Calculated properties

We ran r2SCAN-D4//ωB97X-D3(BJ) on the abstraction reaction Cl + Co(acac)2 → HCl + Co(CH3C(O)CHC(CH2)O)(acac) (gas phase) (acac: acetylacetonate) (remark: the same calculation in ωB97M-V missed its lab check on activation energies) and found that its activation enthalpy at 298 K (from separated reactants, quintet path) is -57.7 kJ/mol.

We ran PW6B95-D3(BJ)//ωB97X-D3(BJ) on Ir(Me-amd)(CO) + H2O → IrH(Me-amd)(OH)(CO) (oxidative addition, gas phase) (Me-amd: N,N'-dimethylacetamidinate) (remark: the same calculation in ωB97M-V missed its lab check on activation energies) and found that its activation enthalpy at 298 K (from separated reactants, singlet path) is -32.9 kJ/mol.

We ran PBE0-D3(BJ)//ωB97X-D3(BJ) on TaH(CH3O)4 + H2 → TaH2(CH3O)3 + CH3OH (gas-phase protonolysis) (remark: the same calculation in ωB97M-V missed its lab check on activation energies; the saddle lies below the separated products) and found that its activation enthalpy at 298 K (from separated reactants, singlet path) is 111.7 kJ/mol.

When the gas-phase protolysis SiHCl2N(CH3)2 + HCl → SiCl3N(CH3)2 + H2 is calculated with PBE0-D3(BJ)//ωB97X-D3(BJ) (remark: the same calculation in ωB97M-V missed its lab check on activation energies), the activation enthalpy at 298 K (from separated reactants, singlet path) is 134.2 kJ/mol.

When the gas-phase reaction of IrF6 with (CH3)2NNH2 to form Ir(CH3N(CH3)NH)F5 by proton transfer and HF elimination is calculated with PBE0-D3(BJ)//ωB97X-D3(BJ) (remark: the same calculation in ωB97M-V missed its lab check on activation energies; strong spin-orbit coupling is left out), the activation enthalpy at 298 K (from separated reactants, quartet path) is -71.5 kJ/mol.

When the gas-phase abstraction Ti(CH3)2Cp2 + CH3 → Ti(CH2)(CH3)Cp2 + CH4 is calculated with PW6B95-D3(BJ)//ωB97X-D3(BJ) (remark: the same calculation in ωB97M-V missed its lab check on activation energies), the activation enthalpy at 298 K (from separated reactants, doublet path) is 28.9 kJ/mol.

When the gas-phase ligand exchange W(CH3)6 + BH3 → WH(CH3)5 + BH2CH3 is calculated with r2SCAN-D4//ωB97X-D3(BJ) (ωB97X-V for some structures) (remark: not checked against measurements), the activation enthalpy at 298 K (from separated reactants, singlet path) is -10.0 kJ/mol.

When Hf(OH)I3 + H2O → Hf(OH)2I2 + HI (gas-phase protonolysis) is calculated with PW6B95-D3(BJ)//ωB97X-D3(BJ) (remark: the same calculation in ωB97M-V missed its lab check on activation energies), the activation enthalpy at 298 K (from separated reactants, singlet path) is 24.1 kJ/mol.

When the gas-phase addition WO2Cl2 + H2S → WO(OH)(SH)Cl2 is calculated with CCSD(T)//ωB97X-D3(BJ) (remark: not checked against measurements; its basis overbinds saddles with such heavy atoms, so the barrier is probably too low), the activation enthalpy at 298 K (from separated reactants, singlet path) is 72.1 kJ/mol.

We ran ωB97M-V//ωB97X-D3(BJ) on the gas-phase oxidative addition Ir(C2H4)(acac) + CH3OH → IrH(C2H4)(CH3O)(acac) (acac: acetylacetonate) (remark: this method missed its lab check on activation energies) and found that its activation enthalpy at 298 K (from separated reactants, singlet path) is -48.2 kJ/mol.

We ran ωB97M-V//ωB97X-D3(BJ) on the gas-phase reaction of ReF6 with HN(CH3)2 to form Re(N(CH3)2)F5 by proton transfer and HF elimination (remark: this method missed its lab check on activation energies; strong spin-orbit coupling is left out) and found that its activation enthalpy at 298 K (from separated reactants, doublet path) is 29.9 kJ/mol.

We ran ωB97M-V//ωB97X-D3(BJ) on the reaction NbCl5(g) + Si2Cl6(g) → Nb(SiCl3)Cl4(g) + SiCl4(g) (remark: not checked against measurements) and found that its activation enthalpy at 298 K (from separated reactants, singlet path) is 164.4 kJ/mol.

When the Nb(CH3O)4(HCHO) + OH abstraction channel of the gas-phase O + Nb(CH3O)5 reaction is calculated with PW6B95-D3(BJ)//ωB97X-D3(BJ) (remark: the same calculation in ωB97M-V missed its lab check on activation energies), the activation enthalpy at 298 K (from separated reactants, triplet path) is -44.8 kJ/mol.

When the gas-phase ligand-exchange reaction SiHBr3 + SiH4 → SiH2Br2 + SiH3Br is calculated with PBE0-D3(BJ)//ωB97X-D3(BJ) (remark: not checked against measurements), the activation enthalpy at 298 K (from separated reactants, singlet path) is 167.1 kJ/mol.

We ran CCSD(T)//ωB97X-D3(BJ) on RuOClF3 + HCl → RuOCl2F2 + HF (gas-phase protonolysis) (remark: the same calculation in ωB97M-V missed its lab check on activation energies; its basis overbinds saddles with such heavy atoms, so the barrier is probably too low) and found that its activation enthalpy at 298 K (from separated reactants, singlet path) is 27.5 kJ/mol.

We ran ωB97M-V//ωB97X-D3(BJ) on Hf(CH3O)2Cl2 + CH3OH → Hf(CH3O)3Cl + HCl (gas-phase protonolysis) (remark: this method missed its lab check on activation energies; the saddle lies below the separated products) and found that its activation enthalpy at 298 K (from separated reactants, singlet path) is 8.6 kJ/mol.